{"formula": "elementary step RhH(PF3)4* → RhH(PF3)3* + PF3* on Rh(111) in the presence of 1.9 preadsorbed PF3 per nm²", "case": "1.57 nm² cell", "xc": "RPBE//rev-vdW-DF2", "remark": "it binds differently on the clean surface; the clean surface's value is doubtful; the top lies below the separated reactants or products", "change in transition-state energy from the clean surface, with both energies relative to the gas [eV]": -0.39}
{"formula": "wurtzite ZnO(10-10) bearing 11.9 F per nm² after fluorination", "case": "Cl atom (in Cl3Ti; bonded to Ti; one of 2 alike) of reacted TiCl4 (split into Cl3Ti (on F, O and Zn) and Cl (on Zn)), coverage 0.75 per nm²", "xc": "HSE06 ΔSCF on r2SCAN+rVV10 geometries", "remark": "not checked against measurements; the surface is metastable, as it has a lower form; other products may be lower", "Cl 2p3/2 core-level shift (CLS) from the line of Cl bound to Ti in gas-phase TiCl4 [eV]": -0.45}